Simulation summary

Task: estimate the DFT (PBE) result for FeCo$_3$Ni$_2$ (Pmm2).
Answer: formation energy from the elements -0.01 eV atom⁻¹

Task: estimate the r²SCAN+rVV10 result for CaPo (calcium polonide) (Fm$\bar{3}$m).
Answer: formation energy from the elements -1.63 eV atom⁻¹

Task: estimate the DFT (r2SCAN) result for Ag (Fm-3m).
Answer: formation energy from the elements 0.00 eV atom⁻¹

Task: estimate the BEEF-vdW result for Ba$_5$Nb$_2$O$_{10}$ (C2).
Answer: formation energy from the elements -2.88 eV atom⁻¹